Simulation summary

Ca3MnCuO5 [Imm2] by DFT-r2SCAN -> mean distance from Mn to its 4 nearest neighbours 1.894 Å